| compound | symmetry | case | functional | remark | result |
|---|---|---|---|---|---|
| gaseous RuBr(CO)4⁻ | - | anion of: bromotetracarbonylruthenium | ωB97M-V//ωB97X-D3(BJ) | - | multiplicity of the most stable spin state 1 |
| the aqueous cleavage of the Si-O bond of Si(OH)2F-OSiH3 (a cluster model of SiO2) by acid hydrolysis with H3O⁺ | - | 3 further explicit waters, etchant at 1 mol/L, associative path | ωB97M-V/SMD//B3LYP-D4 | this method missed its lab check; probably too high, as the hydronium must stay beside the bond | gas-phase electronic component of the free-energy barrier at 25 °C 98.7 kJ/mol; continuum solvation contribution to ΔG‡ at 25 °C -87.1 kJ/mol; ZPE correction to the activation free energy at 25 °C 9.5 kJ/mol; thermal contribution to the activation enthalpy (excluding zero-point energy) at 25 °C -9.4 kJ/mol; −TΔS‡ at 25 °C 74.0 kJ/mol |
| gas-phase reaction Ti(OiPr)4 → Ti(OiPr)3 + OiPr | - | - | ωB97M-V//PBE0-D3(BJ) | not checked against measurements | bond dissociation enthalpy at 298 K 392.1 kJ/mol; Gibbs free energy change of the reaction at 298 K and 1 bar 322 kJ/mol; Gibbs free energy change of the reaction at 500 K and 1 bar 273 kJ/mol; Gibbs free energy change of the reaction at 700 K and 1 bar 223 kJ/mol |
| the gas-phase dissociation Ru(allyl)Br(CO)⁺ → RuBr(CO) + allyl⁺ | - | - | ωB97M-V//ωB97X-D3(BJ) | not checked against measurements; a ground state's spin is unsure | fragmentation energy at 0 K 3.05 eV |
| the product complex of the gas-phase abstraction RuCl4 + SiCl3 → RuCl3 + SiCl4 | - | doublet | ωB97X-D3(BJ) | a ground state's spin is unsure | ΔS with respect to the free reactants at 298 K and 1 bar -164.1 J/(mol K) |
| non-crystalline In–Ga–Zn oxide with [In]:[Ga]:[Zn] = 1:3:2 | - | O atom (neighbours Ga at 1.83 Å (which has 4 O), Ga at 1.84 Å (4 O)), non-defective cell, melt-quench realization 3, spectrum broadened by 1 eV, photon energies calibrated using the experimental ZnO peak | r2SCAN with half a core hole | not checked against measurements; a learned potential made the glass | O K-edge absorption cross section at the 1st of 2 peaks 1.11 Mb; maximum cross-section σ$_{max}$ of O K-edge absorption peak 2 of 2 0.89 Mb |
| clean α-Al$_{2}$O$_{3}$(0001) surface | - | surface O atom (bonded to Al, and to Si of the adsorbate; 1.0 Å above the adsorbate-free surface's top heavy atom) beside reacted SiHCl3 (split into Cl2HSi (on Al and O) and Cl (on Al)), at a coverage of 0.73/nm² | PBEsol ΔSCF on r2SCAN+rVV10 geometries | its lab check passed, but had no case like this; other products may be lower | O 1s binding energy (referenced to the vacuum level of the adsorbate-free surface, calibrated to one measured line) 536.85 eV; O 1s core-level shift with respect to the substrate line 1.38 eV |
| pristine p(2×2)-reconstructed Si(100) with buckled dimers | - | Cl atom (bonded to Si of the surface) of reacted SiCl4 (split into Cl3Si (on Si) and Cl (on Si)), at a coverage of 0.85/nm² | r2SCAN ΔSCF on r2SCAN+rVV10 geometries | its lab check passed, but had no case like this; other products may be lower | Cl 2p3/2 binding energy (referenced to the vacuum level of the adsorbate-free surface, calibrated to one measured line) 203.99 eV |
| surface reaction SiH$_{2}$I* → SiHI* + H* on the Si-terminated PtSi(011) surface (axes b < a < c) | - | - | RPBE//rev-vdW-DF2 | - | E$_{a}$ from the adsorbed reactant 0.75 eV |
| freestanding Hf$_{0.5}$Zr$_{0.5}$O$_{2}$ membrane with (010) faces and 2 cation layers, derived from the antipolar orthorhombic Pbca polymorph | - | indices based on a 10.0 × 5.2 × 5.1 Å unit cell, layered Hf/Zr ordering, bare surfaces | one-shot HSE06 on r2SCAN+rVV10 orbitals and geometries | not checked against measurements; the film left that phase as it relaxed, and what it became depends on the search | slab energy in excess of the bulk crystal divided by the total area of both surfaces 1.206 J/m²; energy with respect to the bulk monoclinic (P21/c) phase 1010.1 meV per cation |
| HfO$_{2}$:Ba (Pca2₁, 3.12% cation-site substitution, 1.56% of O sites vacant for charge balance) | - | in-plane cell vectors of the polar phase's (111) plane scaled by -2% biaxial strain, own orientation of lowest energy, one special quasi-random Hf$_{31}$BaO$_{63}$ cell | r2SCAN+rVV10 | not checked against measurements | min(a$_{pc}$, b$_{pc}$, c$_{pc}$) 4.982 Å; median of the three pseudocubic lattice parameters 5.031 Å; longest pseudocubic lattice parameter 5.207 Å |
| non-crystalline In–Ga–Zn oxide with [In]:[Ga]:[Zn] = 2:2:1 | - | O atom (bonded to 3 In and 1 Ga at 1.93 to 2.29 Å), melt-quench model no. 1, without defects | HSE06 on r2SCAN geometries | such values missed their lab check; a learned potential made the glass | C_Q(¹⁷O) 3.10 MHz |
| amorphous In-Ga-Zn oxide (In:Ga:Zn = 5:1:6) | - | Zn atom (bonded to 4 O and 1 H; to 5 O without the defect; 1.90 Å from the defect) at an O vacancy holding one H (charge +1; as H on metal; the missing O was bonded to 2 In and 2 Zn; nearest metals Zn at 2.0 Å, In at 2.3 Å, Zn at 2.4 Å, In at 2.5 Å and Zn at 2.9 Å) | r²SCAN | not checked against measurements; a learned potential made the glass; without the cell's charged background, about 0.2 eV higher per unit of positive charge; with the core hole its sign may differ | Zn 1s BE shift (initial state only) vs. mean Zn BE of the defect-free film 0.48 eV; initial-state Zn 1s core-level binding energy shift relative to the same atom in the defect-free structure 0.68 eV |
| Al$_{8}$Mo$_{3}$ | C2/m, No. 12 | - | r2SCAN + SOC + Boltzmann transport | the same calculation in r2SCAN missed its lab check; it has a gap in HSE06, so may be no metal | phonon-limited resistivity at 295 K, xx component, along a 179 μΩ·cm; phonon-limited resistivity at 295 K, yy component, along b 362 μΩ·cm; zz component of the phonon-limited resistivity tensor at 295 K 174 μΩ·cm; off-diagonal xz component of the phonon-limited resistivity tensor at 295 K -41.4 μΩ·cm; direction-averaged phonon-limited resistivity at 295 K 203 μΩ·cm |
| breaking of the Hf-O bond in a cluster model of HfO$_{2}$, Hf(OH)$_{3}$-OHf(OH)$_{3}$, on reaction with HF$_{2}$⁻ in the aqueous phase | - | 1 further explicit water, etchant at 1 mol/L, a path on which the metal first binds the new group | ωB97M-V/SMD//B3LYP-D4 | this method missed its lab check; the metal has fewer neighbors than in many solids, so may react far more easily than its film; the metal may hold too few waters; with so few waters the separated reactants lie too high, so the etchant seems too reactive; ωB97M-V's barriers on metals are below measured ones; forms with a further bridge, which can be much lower, were left out | gas-phase electronic component of the free-energy barrier at 25 °C 75.8 kJ/mol; continuum solvation contribution to ΔG‡ at 25 °C -15.4 kJ/mol; ZPE correction to the activation free energy at 25 °C -1.6 kJ/mol; thermal contribution to the activation enthalpy (excluding zero-point energy) at 25 °C -2.8 kJ/mol; −TΔS‡ at 25 °C 7.0 kJ/mol |
| RhBe | Pm-3m, No. 221 | - | TASK | not checked against measurements | total Fermi surface area, summed over both spins 55.1 Å⁻²; Fermi velocity averaged over the Fermi surface 9.35 ×10⁵ m/s; Fermi-level DOS per atom 0.568 states/(eV atom) |
| asymmetric 38.8° grain boundary (-8 -11 10)/(16 -5 -2) (Σ95) in fcc Ir | - | - | LAK + Landauer transport | the same calculation in r2SCAN missed its lab check | RA product 0.692 fΩ m²; electron reflection coefficient R (mean), (-8 -11 10) side incidence 55.8 %; electron reflection coefficient R (mean), (16 -5 -2) side incidence 58.7 %; Landauer conductance per unit area 0.8273 ×10¹⁵ S/m² |
| methylated a-SiO$_{2}$ slab modeling SiOCH, bearing 2.8 Si-CH$_{3}$ groups and 1.4 OH groups per nm² | - | reaction O-H* + Ru(cymene)(chd) → O-Ru(chd)(cymene·H)* (Ru(cymene)(chd) = (1,3-cyclohexadiene)(p-cymene)ruthenium) at a full inhibitor layer of (dimethylamino)trimethylsilane (bound by SiMe3(NMe2) + H* → SiC3H9* + C2H7N; 0.7 per nm²), slab cell with a surface area of 1.45 nm² | r2SCAN+rVV10 | an unconfirmed saddle; one patch of a glass that a learned potential made; the slab may have a lower form | reacting H···C separation at the transition state 1.35 Å; reacting Ru···O separation at the transition state 2.17 Å; reacting O···H separation at the transition state 1.28 Å; reacting Ru···C separation at the transition state 3.11 Å |
| coherent rutile TiO$_{2}$/SiO$_{2}$ multilayer with periodic (110) stacking | - | 2 and 1 cation planes in turn, stress-free, space group Cmmm | GGA-PBEsol | not checked against measurements; functionals give different space groups | calculated bandgap energy 1.44 eV |
| MgO | Fm-3m, No. 225 | Mg primary knock-on atom (PKA), 39.1 eV PKA bonded to 6 O, 184-atom supercell, 0 K, recoil along [-0.03 0.87 1], 41° from the direction to a bonded neighbor, impact parameter 0.2 Å relative to the Mg atom 3.0 Å ahead, single trajectory | r2SCAN molecular dynamics | - | time at which the potential energy reaches its maximum 69.3 fs; distance between the recoiling atom and its original site at the time of maximum PE 2.07 Å; shortest Mg-Mg interatomic distance in the supercell during the trajectory 1.26 Å; shortest Mg-O interatomic distance in the supercell during the trajectory 1.48 Å; shortest O-O interatomic distance in the supercell during the trajectory 2.39 Å |
| Mo(110), with half a layer of O in threefold hollows (2×1) | - | surface Mo atom (bonded to 2 O, H and 10 Mo; 1.1 Å below the adsorbate-free surface's top heavy atom; one of 2 alike) beside the adsorbed product of the step H2 → H* + H* (H2 dissociates at a bond to H), coverage 0.89 per nm² | r2SCAN ΔSCF on r2SCAN+rVV10 geometries | the product may have lower forms | molybdenum 3d5/2 electron binding energy below the Fermi level after calibration against a single experimental peak 228.30 eV; Mo 3d5/2 core-level shift with respect to the substrate line 0.40 eV; Mo 3d5/2 initial-state shift vs. the substrate line 0.52 eV; final-state contribution to the Mo 3d5/2 core-level shift relative to the substrate peak -0.12 eV |
| single Cu adatom on the Ti(0001) surface | - | - | transition-state theory on r2SCAN+rVV10 with PBEsol's prefactor | this method missed its lab check on barriers; only a scale, as the barrier is under 3 kT | single-path hopping rate in the most favourable direction at 25 °C 9e+11 s⁻¹; single-path hopping rate in the most favourable direction at 100 °C 1.1e+12 s⁻¹; single-path hopping rate in the most favourable direction at 250 °C 1.3e+12 s⁻¹; single-path hopping rate in the most favourable direction at 400 °C 1.5e+12 s⁻¹ |
| the gas-phase dissociation BBr3(PMe3)⁺ → BBr2(PMe3)⁺ + Br | - | - | ωB97M-V//ωB97X-D3(BJ) | not checked against measurements | fragmentation energy at 0 K 0.50 eV |
| Co | P6$_{3}$/mmc, No. 194 | freestanding 0.46-nm-diameter nanowire oriented along the [2-1-10] direction, 4 atoms per unit cell, T = 300 K, transport along the wire axis | r2SCAN on rescaled PBEsol geometries | not checked against measurements | ballistic conductance G$_{b}$ 3.96 G₀; ballistic conductance per unit area 1.79 ×10¹⁵ S/m²; (G$_{bal}$/A)/(G$_{bal}$/A)_bulk 1.69; conductivity normalised by its bulk value at the same constant τ 1.78; relative contribution of the majority spin channel to the total ballistic conductance 38 % |